DFT results

With HSEsol, we obtain for MgVGe (space group P4/nmm, #129) (pressure: 4 GPa) a lowest optical phonon at the zone centre (negative if imaginary) of 136.2 cm⁻¹.
Calculations on Nb2GaC MAX phase (space group P63/mmc) with vdW-DF2 yield a lowest optical phonon at the zone centre (negative if imaginary) of 72.09 cm⁻¹.
With DFT-PBEsol, we obtain for V2Pd3 (space group I4/mmm, #139) a lowest optical phonon at the zone centre (negative if imaginary) of 97.21 cm⁻¹.
With PET-OMat-S (machine-learned potential), we obtain for CoPdSn2 (space group P-3m1, #164) a lowest optical phonon at the zone centre (negative if imaginary) of 135.3 cm⁻¹.
With HISS, we obtain for LiRuF6 (space group R-3) a lowest optical phonon at the zone centre (negative if imaginary) of 54.94 cm⁻¹.
With DFT-PBEsol, we obtain for In4NP3 (space group Amm2) a lowest optical phonon at the zone centre (negative if imaginary) of 46.55 cm⁻¹.
With DFT-r2SCAN, we obtain for YRuIr (space group Imma, #74) (+3% (001) biaxial strain) a lowest optical phonon at the zone centre (negative if imaginary) of -37.44 cm⁻¹.
With DFT-PBEsol, we obtain for Sc2InGa2N5 (space group I4mm, #107) a lowest optical phonon at the zone centre (negative if imaginary) of -64.47 cm⁻¹.
Calculations on LuNa2GaS4 (space group I-4, #82) with PET-OMat-S (machine-learned potential) yield a lowest optical phonon at the zone centre (negative if imaginary) of 82.58 cm⁻¹.
With DFT-PBEsol, we obtain for Cu2HgGeS2Te2 (space group Fmm2) (+1.6% biaxial strain in the (010) plane) a lowest optical phonon at the zone centre (negative if imaginary) of 23.44 cm⁻¹.
Calculations on Ba3Ti2S6 (space group I4/mmm, #139) (+0.5% (001) biaxial strain) with DFT-PBEsol yield a lowest optical phonon at the zone centre (negative if imaginary) of 48.82 cm⁻¹.
With DFT-PBEsol, we obtain for In4PSb3 (space group R3m, #160) a lowest optical phonon at the zone centre (negative if imaginary) of 27.99 cm⁻¹.
Calculations on CsYTe2 (space group R3m) with DFT-PBEsol yield a lowest optical phonon at the zone centre (negative if imaginary) of 52.57 cm⁻¹, a mean electronic relative permittivity of 6.859, a mean lattice thermal conductivity at 300 K of 1.726 W/(m K), a lattice thermal conductivity across the c axis at 300 K of 1.937 W/(m K), a lattice thermal conductivity along the c axis at 300 K of 1.305 W/(m K) and a mean lattice thermal conductivity at 300 K with a single isotope of each element of 1.732 W/(m K).
Calculations on ST12 Ge with DFT-PBEsol yield a lowest optical phonon at the zone centre (negative if imaginary) of 49.15 cm⁻¹.
With DFT (LDA), we obtain for D03 Cu3Al (-1% (111) biaxial strain) a lowest optical phonon at the zone centre (negative if imaginary) of 184.5 cm⁻¹.
With SevenNet-0 (machine-learned potential), we obtain for LiAlSe2O8 (space group C2/m) a lowest optical phonon at the zone centre (negative if imaginary) of -62.28 cm⁻¹.